Crystal  Case  Theory  Remark  Energy difference between final and initial states, E_f − Ei [eV]
near-interfacial Si DB (back bonds to 2 O and 1 Si) in the SiO2/Si0.75Ge0.25(110) structure with Si0.75Ge0.25 constrained in-plane to the Si lattice  1.4 Å into the amorphous SiO2 from interface 1, total charge 0, reaction: Si-H → H in one of that atom's back bonds  HISS  one path at one site in one model; the bonds that change differ from those named; the same calculation in HSE06 missed its lab check  1.90
near-interface trivalent silicon (two Si back bonds, one O back bond), SiO2 on Si(001)  1.2 Å into the Si from interface 1, total charge 0, reaction: Si• + H2O → Si-OH + H  LC-ωPBE  one path at one site in one model; the released atom ends up bonded, not free; an end point may not be fully relaxed; the path dips below its start; not checked against measurements  -0.66
regular Al–O bond near the interface between amorphous InGaZn4O7 and amorphous Al2O3 on top of it  2.9 Å into the amorphous Al2O3 from interface 1, total charge 0, reaction: Al-O + H2O → Al-OH + H-O  HISS  one path at one site in one model; the bonds that change differ from those named; not checked against measurements  0.31
oxygen vacancy near the a-SiO2/a-InGaZnO4 interface  1.6 Å into the amorphous SiO2 from interface 1, total charge +2, reaction: H in the O vacancy + H on a nearby anion → the vacancy + H2  HSE  one path at one site in one model; an end point may not be fully relaxed; may include a change elsewhere in the stack; the path dips below its start; not checked against measurements  0.86